freestanding ZrO2 membrane with (110) faces and 8 cation layers, derived from the monoclinic P21/c polymorph, at +1.5% biaxial strain, bare
functional: r2SCAN+rVV10
remark: not checked against measurements
effective coordination number (ECN) in cation layer 1 from the surface, top and bottom averaged: 5.3
effective coordination number (ECN) in cation layer 2 from the surface, top and bottom averaged: 6.4
effective coordination number (ECN) in cation layer 3 from the surface, top and bottom averaged: 6.6
effective coordination number (ECN) in cation layer 4 from the surface, top and bottom averaged: 6.6

clean (0001) surface of cobalt, F atom (in F5Mo; bonded to Mo, and to 2 Co of the surface; one of 2 alike) of the adsorbed product of the step MoF6 → MoF5* + F*, coverage 1.19 per nm²
functional: PBEsol ΔSCF on r2SCAN+rVV10 geometries
remark: not checked against measurements; the product may have lower forms
ΔBE(F 1s) vs. F bonded to Mo in MoF6(g) (adsorbate-free surface work function Φ added): -4.18 eV

pseudomorphic Ru on Ni(110)
functional: rev-vdW-DF2
remark: the same calculation in r2SCAN+rVV10 missed its lab check on wetting; the program warned about an electronic state
ΔEf (ML 1) per atom vs. unstrained bulk metal, negative for wetting: 0.72 eV
energy cost per atom of growing monolayer 2 from strain-free bulk metal: 0.41 eV
formation energy of the first monolayer per unit area, from the bulk metal and the bare substrate: 1.34 J/m^2
Eb per atom at 1 ML vs. free atoms (positive = bound): 6.44 eV
burial energy per atom of the first monolayer, below the substrate's top layer: -0.35 eV

gas-phase dissociative ionization e⁻ + AsCl2(NHtBu) → AsCl(NHtBu) + Cl⁺ + 2 e⁻
functional: B2GP-PLYP-D3(BJ)//ωB97X-D3(BJ)
remark: not checked against measurements
thermodynamic threshold (T = 0 K): 16.17 eV

cubic C (space group Fd-3m, no. 227), Sc_C defect, in its lowest form at each charge
functional: DFT (r2SCAN)
defect relaxation volume in charge state -1 at EF = E_VBM: 13.8 Å³
defect relaxation volume in charge state -1 at EF = E_CBM: 13.0 Å³
biaxial strain coefficient of the formation energy ((001) plane, tensile strain positive) in charge state -1, Fermi energy at the valence-band maximum: -695 meV/%
formation energy change per unit tensile strain under [110] uniaxial stress, q = -1, EF at the valence band maximum: -343 meV/%

AlH(CH3)2* dissociation into AlH(CH3)* and CH3* on the Al-terminated θ-CuAl2(001) surface
functional: rev-vdW-DF2
stretched Al-C bond length in the TS geometry (bond breaking): 2.66 angstrom
absolute value of the transition-state imaginary frequency, frozen slab: 84 1/cm
net atomic Bader charges summed over the adsorbate in the transition state: -0.53 e
zero-point energy correction to the forward activation energy: 0.00 eV

amorphous In-Ga-Zn oxide (In:Ga:Zn = 1:1:2), O atom (bonded to 1 In and 2 Zn; 2.82 Å from the defect) at an O vacancy holding one H (charge -1; as H on metal; the missing O was bonded to 1 In, 1 Ga and 2 Zn; nearest metals In at 1.7 Å, In at 2.1 Å, Zn at 2.2 Å, Ga at 2.7 Å and Zn at 3.2 Å)
functional: DFT (r2SCAN)
remark: such values missed their lab check; a learned potential made the glass; metals trap two of the electrons, and in HSE06 such forms are almost never as stable as charge +1; includes a lasting rearrangement of the glass
nuclear quadrupole coupling constant C_Q of ¹⁷O: 4.12 MHz
EFG asymmetry parameter η: 0.55

gaseous RuO2H2, name: dihydridodioxoruthenium
functional: ωB97M-V//ωB97X-D3(BJ)
Ru 4d contribution to the hole orbital after ionisation without geometry relaxation: 62 %
O 2p contribution to the hole orbital after ionisation without geometry relaxation: 34 %
root-mean-square (RMS) radius of the orbital from which the electron is removed in vertical ionization: 1.3 angstrom